Simulation summary

Q: What does harmonic transition-state theory on rev-vdW-DF2 give for the loss of one Cl atom from adsorbed MoOCl4 to the Mo(110) surface, leaving MoOCl3* and Cl*, at a boron precoverage of 23.2 atoms per nm² (periodic surface cell of 1.12 square nanometres) (remark: this method missed its lab check on clean surfaces' barriers; an adsorbed state may be short-lived)?
A: The log10 of the forward rate coefficient in s⁻¹ at 200 °C is 10.2, the log10 of the forward rate coefficient in s⁻¹ at 300 °C is 10.5 and the log10 of the forward rate coefficient in s⁻¹ at 400 °C is 10.8.

Task: estimate the r2SCAN+rVV10 result for a (11-20)-cut slab of B4 (wurtzite, P63mc) GaN with 10 cationic layers and vacuum on both sides (double-sided HCl adsorption, 1 per side per 29 Å² cell) (remark: not checked against measurements).
Answer: average cation Bader charge in cation layer 1 from the surface (averaged over both surfaces) 1.59 e, average cation Bader charge in cation layer 2 from the surface (averaged over both surfaces) 1.63 e, average cation Bader charge in cation layer 3 from the surface (averaged over both surfaces) 1.62 e, average cation Bader charge in cation layer 4 from the surface (averaged over both surfaces) 1.62 e and average cation Bader charge in cation layer 5 from the surface (averaged over both surfaces) 1.62 e

Q: What does r2SCAN on r2SCAN+rVV10 geometries give for an O atom (bonded to C and Zr; one of 4 alike) of gaseous tetrakis(tert-butoxo)zirconium (Zr(OtBu)4) (molecule in vacuo)?
A: The ground-state Bader charge of O is -1.26 e and the O Bader charge (core-hole state, incl. hole charge) is -0.73 e.

Task: estimate the B2GP-PLYP-D3(BJ)//ωB97X-D3(BJ) result for the gas-phase dissociative ionization e⁻ + Zr(NMe2)(OH)2 → Zr(OH)2⁺ + NMe2 + 2 e⁻ (remark: not checked against measurements).
Answer: 0 K thermochemical limit for the reaction 10.26 eV

Q: What does r2SCAN+rVV10 give for wurtzite AlN with O on 6.25% of the anion sites and compensating vacancies on 2.08% of the cation sites ((0001) film at +3% biaxial strain, Al47N45O3 cell)?
A: The crystal density is 3.127 g/cm^3, the effective polar phonon frequency for E ⊥ c is 631 cm-1 and the effective polar phonon frequency parallel to c is 549 cm-1.

Task: estimate the optB88-vdW//r2SCAN+rVV10 result for bis(ethylbenzene)molybdenum adsorbed on a full inhibitor layer of acetic acid (bound by AcOH + OH* → C2H3O2* + H2O; 3.4 per nm²) on amorphous SiO2 with 4.1 OH per nm² (1.45 nm² cell) (remark: not checked against measurements; one patch of a glass that a learned potential made; the slab has a lower form).
Answer: energy change on adsorption of the intact molecule (negative if bound) -0.98 eV

Task: estimate the DFT-HSE06 result for V_O with added N near the a-SiO2/a-InGaZnO4 interface (model 2) (a-InGaZnO4 side of interface 2, d = 1.3 Å) (remark: one site in one model).
Answer: net spin magnetic moment in charge state +3 2 μ_B, N–O bond length, the shortest bond of the N atom, in charge state +3 1.235 Å, IAO-based partial atomic charge on N at total charge +3 -0.15 e and Hirshfeld spin moment of the N atom carrying the most spin, charge state +3 1.09 μ_B

Task: estimate the r2SCAN ΔSCF on r2SCAN+rVV10 geometries result for a C atom (bonded to 3 H and N; C-N 1.49 Å) of intact adsorbed SiMe3(NMe2) on pristine (-111) facet of m-HfO2 (adsorption density 0.76 nm⁻²) (remark: its lab check passed, but had no case like this).
Answer: C 1s XPS binding energy referred to the vacuum level of the surface before adsorption and calibrated to a single measured peak 290.77 eV

Task: estimate the harmonic transition-state theory on optB88-vdW//rev-vdW-DF2 result for the reaction HMe-amd* → Me-amd* + H* on Ni-terminated δ-Ni2Si(100) (axes b < a < c) (HMe-amd: N,N'-dimethylacetamidine, Me-amd: N,N'-dimethylacetamidinate) (remark: the same calculation in rev-vdW-DF2 missed its lab check on barriers).
Answer: log10 of the forward rate coefficient in s⁻¹ at 200 °C 4.6, log10 of the forward rate coefficient in s⁻¹ at 300 °C 6.1, log10 of the forward rate coefficient in s⁻¹ at 400 °C 7.2, log10 kb (s⁻¹ per site, unit coverages) at 300 °C 5.5 and log10 of the reaction probability per gas-surface collision at 300 °C 0.0

Task: estimate the optB88-vdW//r2SCAN+rVV10 result for the reaction Ru(tmm)(CO)3 → Ru(tmm)(CO)2* + CO (Ru(tmm)(CO)3 = tricarbonyl(trimethylenemethane)ruthenium) at a full inhibitor layer of aniline (bound by aniline + OH* → C6H6N* + H2O; 2.7 per nm²) on amorphous TiO2 with 4.1 OH/nm² (1.46 nm² periodic slab model) (remark: not checked against measurements; one patch of a glass that a learned potential made).
Answer: reaction energy to the adsorbed products, relative to the separated reactants 0.24 eV and overall reaction energy, separated reactants to separated products 0.35 eV

Q: What does ωB97X-D3(BJ) give for gaseous IrCp(C4H6) (name: (butadiene)(cyclopentadienyl)iridium)?
A: The vibrational zero-point energy is 4.767 eV.

Task: estimate the rev-vdW-DF2 result for the reaction Al(N(CH3)2)Cl* → Al(N(CH3)2)* + Cl* on Al-terminated γ-TiAl(110).
Answer: breaking Al-Cl bond distance at the TS 3.62 Å, magnitude of the imaginary vibrational wavenumber at the saddle point, slab kept rigid 58 cm-1, q_Bader(ads) at the TS -1.54 e and ΔE_ZPE‡ for the forward reaction -0.02 eV

Q: What does RPBE//rev-vdW-DF2 give for the reaction CH3CH2CH3* → CH3CH2CH2* + H* on N/Ti-terminated TiN(100)?
A: The transition-state level on the energy profile, with the gas-phase reactant as zero is 2.00 eV.

Q: What does r2SCAN ΔSCF on r2SCAN+rVV10 geometries give for a surface Ru atom (bonded to 6 Al and 4 Ru, and to N of the adsorbate; 0.3 Å above the adsorbate-free surface's top heavy atom; one of 2 alike) beside intact adsorbed ZrCp(NMe2)3 on bare RuAl(110) surface (adsorption density 1.00 nm⁻²) (remark: its lab check passed, but had no case like this)?
A: The Ru 3d5/2 binding energy shift relative to the substrate peak is 0.30 eV, the initial-state component of the Ru 3d5/2 binding energy shift with respect to the substrate line is 0.35 eV and the screening component of the substrate-referenced ruthenium 3d5/2 binding-energy shift is -0.05 eV.

Q: What does DFT-r2SCAN give for a carbon interstitial defect in Ge-I (charge state +1, 1 unpaired electron) (remark: rough, as its electronic state depends on the k-points)?
A: The dNN(C–Ge) is 1.86 Å, the k_stretch(C–Ge) for the nearest Ge is 18.0 eV/Å², the distance from C to each of its 2nd to 3rd closest Ge neighbors is 1.96 Å and the bond-stretching force constant between carbon and each of its 2nd to 3rd closest germanium atoms is 11.0 eV/Å².

Task: estimate the DFT-r2SCAN result for an O atom (bonded to 1 In and 3 Ga; 2.83 Å from the defect) at an O vacancy (charge +2; the missing O was bonded to 2 Ga and 1 Zn; nearest metals Zn at 2.0 Å, Ga at 2.2 Å, Ga at 2.3 Å, Ga at 2.5 Å and Ga at 3.3 Å) in amorphous oxide with a metal composition of In:Ga:Zn = 2:1:1 (remark: such values missed their lab check; a learned potential made the glass; the sign means little, as η is near 1).
Answer: oxygen-17 quadrupolar coupling C_Q -2.81 MHz and quadrupolar asymmetry parameter ηQ 0.92